Calculated properties

hybrid DFT (HSE06) predicts that C12H28NiP2Se4 [P2_1/c] (at 6 GPa) has a calculated band-gap energy of 2.9 eV.